Calculated properties

MACE-MPA-0 (machine-learned potential) run on ordered Ge₀.₃₇₅Sn₀.₃₇₅Si₀.₂₅ (space group Cm, No. 8), +1.5% biaxial strain in the (001) plane, other dimensions held finished: ΔE vs. the undeformed cell = 4.195 meV per atom, average in-plane normal stress (+ tensile, − compressive) = 1.605 GPa
DFT (r2SCAN) run on Cd5ZnS2Te4 (space group Cm), +3% biaxial strain in the (001) plane (remark: doubtful: two programs disagree under PBEsol) finished: ΔE vs. the undeformed cell = 12.93 meV per atom
Tersoff (force field) run on silica (SiO₂) (space group Fd3̄m, No. 227), +3% uniaxial strain along [111] finished: ΔE vs. the undeformed cell = 6.031 meV per atom, tension-positive uniaxial stress = 3.602 GPa
r2SCAN+D3(BJ) run on ordered HfS₀.₅Se₁.₅ (space group P3m1, No. 156), -3% biaxial strain in the (0001) plane (remark: doubtful) finished: ΔE vs. the undeformed cell = 23.47 meV per atom
SevenNet-l3i5 (machine-learned potential) run on HfNiSi₃ (space group P2/m, No. 10), -1.6% biaxial strain in the (100) plane finished: ΔE vs. the undeformed cell = 5.004 meV per atom, average in-plane normal stress (+ tensile, − compressive) = -3.338 GPa
EAM (force field) run on Fe2Pt5Ni3 (space group C2/m), +2% uniaxial strain along [010], other dimensions held finished: ΔE vs. the undeformed cell = 4.114 meV per atom, tension-positive uniaxial stress = 5.181 GPa
DFT (r2SCAN) run on La₂Ni₄ZnGa₃ (space group P4̄m2, No. 115), +2.4% uniaxial strain along [110] (remark: doubtful) finished: ΔE vs. the undeformed cell = -0.286 meV per atom
PET-MAD-S 1.6 (machine-learned potential) run on CaYZn₂Ga₂ (space group P3̄m1, No. 164), +1% biaxial strain in the (0001) plane finished: ΔE vs. the undeformed cell = 1.806 meV per atom, average in-plane normal stress (+ tensile, − compressive) = 1.376 GPa
rigid-ion Morse (force field) run on α-PbO2-type SnO2 (space group Pbcn), +2.4% uniaxial strain along [001] finished: ΔE vs. the undeformed cell = 5.996 meV per atom, tension-positive uniaxial stress = 6.773 GPa
EAM (force field) run on Fe₂CoPd₉ (space group P4/mmm, No. 123), +6.75% shear strain between [001] and [100] finished: ΔE vs. the undeformed cell = 17.27 meV per atom, shear stress = 5.832 GPa
DFT (LDA) run on Ge2SeTe, sheet, +1.5% biaxial strain in its plane finished: ΔE vs. the undeformed cell = 3.853 meV per atom, avg. in-plane σ2D (tension > 0) = 0.963 N/m
SevenNet-l3i5+D3(BJ) (machine-learned potential) run on HfZrPdS₆ (space group P1, No. 1), -2% biaxial strain in the (010) plane finished: ΔE vs. the undeformed cell = 7.712 meV per atom, average in-plane normal stress (+ tensile, − compressive) = -3.104 GPa
SevenNet-0+D3(BJ) (machine-learned potential) run on HoSCl (space group Pmmn, No. 59), +1.5% uniaxial strain along [001], other dimensions held finished: ΔE vs. the undeformed cell = 0.453 meV per atom, tension-positive uniaxial stress = 0.353 GPa
CHGNet 0.3.0 (machine-learned potential) run on Pt₅Cu₇ (space group Cm, No. 8), -1.5% biaxial strain in the (001) plane finished: ΔE vs. the undeformed cell = 2.354 meV per atom, average in-plane normal stress (+ tensile, − compressive) = -1.918 GPa
EAM (force field) run on Ta₁₁W (space group Cmmm, No. 65), +3% biaxial strain in the (001) plane finished: ΔE vs. the undeformed cell = 23.92 meV per atom, average in-plane normal stress (+ tensile, − compressive) = 7.168 GPa
DFT (PBEsol) run on D024 TiPt3 (space group P63/mmc), +1% biaxial strain in the (0001) plane finished: ΔE vs. the undeformed cell = 3.989 meV per atom, average in-plane normal stress (+ tensile, − compressive) = 4.613 GPa